DFT-PBE gives Ta₂HfUC₄ (R-3m, rhombohedral) a magnetization M of 0.00 μ_B/atom.
DFT-PBE predicts that BeB₂O₄ (Pc, monoclinic) has a magnetization M of 0.00 μ_B/atom.
r2SCAN+rVV10 predicts that ReRbNCl₅ (I4/mmm, tetragonal) has a magnetization M of 0.00 μ_B/atom.
r2SCAN+rVV10 gives Tl2SiTeO6 (P-31c) a magnetization M of 0.00 μ_B/atom.
r2SCAN+U gives PbMnSi2O6 (C2/c) a magnetization M of 0.00 μ_B/atom.
r2SCAN+U gives MgNiO₂HF (P3m1, trigonal) (remark: the magnetic order is undecided) a magnetization M of 0.11 μ_B/atom.
DFT (r2SCAN) predicts that NaLi4F5 (C2/m) has a magnetization M of 0.00 μ_B/atom.
DFT-PBE predicts that Na2WS4 (P-421c) has a magnetization M of 0.00 μ_B/atom.
DFT-PBE predicts that K₆Te₅ (C2/m, monoclinic) has a magnetization M of 0.00 μ_B/atom.
DFT-PBE gives MnV(BO3)2 (R-3) a magnetization M of 0.60 μ_B/atom.
r2SCAN+rVV10 gives monoclinic Ga2S3 (Cc) a magnetization M of 0.00 μ_B/atom.
DFT-PBE predicts that MgSc (P-6m2, hexagonal) has a magnetization M of 0.00 μ_B/atom.
r2SCAN+D4 predicts that CdMoTeO₆ (cadmium telluromolybdate) (P-42₁m, tetragonal) has a magnetization M of 0.00 μ_B/atom.
r2SCAN+rVV10 predicts that Bi₂GdO₄Br (P4/mmm, tetragonal) has a magnetization M of 0.00 μ_B/atom.
r2SCAN+rVV10 predicts that TaO₂Br (tantalum dioxybromide) (Cmcm, orthorhombic) has a magnetization M of 0.00 μ_B/atom.
DFT-PBE predicts that LiSbO₃ (lithium antimonate) (C2/m, monoclinic) has a magnetization M of 0.00 μ_B/atom.
DFT-PBE predicts that ZrNI (Pmmn) has a magnetization M of 0.00 μ_B/atom.
r2SCAN+rVV10 gives Sr₃Fe₂O₅(OH)₂·2H₂O (C2, monoclinic) a magnetization M of 0.00 μ_B/atom.
r2SCAN+rVV10 predicts that Na₂Se (sodium selenide) (P-62m, hexagonal) has a magnetization M of 0.00 μ_B/atom.
DFT (r2SCAN) predicts that Li₂H₄S₃ (C2, monoclinic) has a magnetization M of 0.00 μ_B/atom.
DFT (r2SCAN) predicts that LiMoN2 (R3m) (remark: the magnetic order is undecided) has a magnetization M of 0.07 μ_B/atom.
DFT (r2SCAN) predicts that IrPt₂O₄ (P4₂/mmc, tetragonal) has a magnetization M of 0.18 μ_B/atom.
DFT (r2SCAN) gives RuK₂SbO₆ (P23, cubic) (remark: the magnetic order is undecided) a magnetization M of 0.10 μ_B/atom.
hybrid DFT (HSE06) predicts that AlLiNaSb (F-43m, cubic) has a magnetization M of 0.00 μ_B/atom.